DFT results

F_O defect in a-In-Zn-O (In/Zn = 1/2), arithmetic mean of 4 sites, each with 1 In and 2 Zn adjacent to the defect anion, E_F at the CB edge, μ set by ½F2 and ½O2 / hybrid DFT (HSE06) (remark: a learned potential made the glass; not checked against measurements; some sites trap no further electrons) / ΔE_f (charge +1) -1.52 eV